antifluorite Rb₂Te (Fm3̄m) was studied in r2SCAN with independent particles and HSE06's gap, at long wavelengths, where its zero-frequency birefringence at the independent-particle level equals 0.000 and its index of refraction n(λ → ∞) at the independent-particle level equals 1.86.
Within r2SCAN with independent particles and r2SCAN's gap, at long wavelengths, trigonal CsAg₂HS₂ (P3m1) is found to have a zero-frequency birefringence at the independent-particle level of 0.157 and an index of refraction n(λ → ∞) at the independent-particle level of 2.39.
monoclinic GeNb₂O₆ (Cc) was studied in r2SCAN with independent particles and HSE06's gap, at long wavelengths, where its zero-frequency birefringence at the independent-particle level equals 0.138 and its index of refraction n(λ → ∞) at the independent-particle level equals 2.37.
Within r2SCAN+rVV10 with independent particles and HSE06's gap, at long wavelengths, triclinic SiClF₂ (P1̄) is found to have a zero-frequency birefringence at the independent-particle level of 0.108 and an index of refraction n(λ → ∞) at the independent-particle level of 1.64.
triclinic Hg₂W₂O₇ (P1̄) was studied in r2SCAN with independent particles and HSE06's gap, at long wavelengths, where its zero-frequency birefringence at the independent-particle level equals 0.242 and its index of refraction n(λ → ∞) at the independent-particle level equals 2.20.
Within r2SCAN with independent particles and HSE06's gap, at long wavelengths, monoclinic Hg₂Sb₄O₅Br₄ (C2/c) is found to have a zero-frequency birefringence at the independent-particle level of 0.275 and an index of refraction n(λ → ∞) at the independent-particle level of 2.17.
Within r2SCAN+rVV10 with independent particles and HSE06's gap, at long wavelengths, orthorhombic KSnBr₃ (Cmcm) is found to have a zero-frequency birefringence at the independent-particle level of 0.093 and an index of refraction n(λ → ∞) at the independent-particle level of 2.12.
Within r2SCAN+rVV10 with independent particles and HSE06's gap, at long wavelengths, hexagonal KCuTe (P6₃/mmc) is found to have a zero-frequency birefringence at the independent-particle level of 0.542 and an index of refraction n(λ → ∞) at the independent-particle level of 2.48.
trigonal NaLiSi₂C₄ (P3m1) was studied in r2SCAN+rVV10 with independent particles and HSE06's gap, at long wavelengths, where its zero-frequency birefringence at the independent-particle level equals 0.145 and its index of refraction n(λ → ∞) at the independent-particle level equals 2.28.
Within r2SCAN with independent particles and HSE06's gap, at long wavelengths, orthorhombic CsF₃ (Cmcm) is found to have a zero-frequency birefringence at the independent-particle level of 0.763 and an index of refraction n(λ → ∞) at the independent-particle level of 1.77.
LiTaMoO6 (P-421m) was studied in r2SCAN with independent particles and G0W0's gap, at long wavelengths, where its zero-frequency birefringence at the independent-particle level equals 0.068 and its index of refraction n(λ → ∞) at the independent-particle level equals 2.20.
orthorhombic Cd₂WS₄Cl₂ (C222) was studied in r2SCAN+rVV10 with independent particles and HSE06's gap, at long wavelengths, where its zero-frequency birefringence at the independent-particle level equals 0.075 and its index of refraction n(λ → ∞) at the independent-particle level equals 2.29.
monoclinic Ca₄SbCl₅ (C2/m) was studied in r2SCAN+rVV10 with independent particles and HSE06's gap, at long wavelengths, where its zero-frequency birefringence at the independent-particle level equals 0.103 and its index of refraction n(λ → ∞) at the independent-particle level equals 1.99.
Within r2SCAN+rVV10 with independent particles and G0W0's gap, at long wavelengths, monoclinic ThTe₃ (P2₁/m) is found to have a zero-frequency birefringence at the independent-particle level of 0.898 and an index of refraction n(λ → ∞) at the independent-particle level of 3.10.
Within r2SCAN with independent particles and r2SCAN's gap, at long wavelengths, BaCdSbH (P3m1) is found to have a zero-frequency birefringence at the independent-particle level of 0.435 and an index of refraction n(λ → ∞) at the independent-particle level of 3.19.
Within r2SCAN+rVV10 with independent particles and r2SCAN+rVV10's gap, at long wavelengths, paraelectric SbSI is found to have a zero-frequency birefringence at the independent-particle level of 0.697 and an index of refraction n(λ → ∞) at the independent-particle level of 3.23. Measurements on SbSI (phase not stated) find a refractive index of 2.7 (least principal value).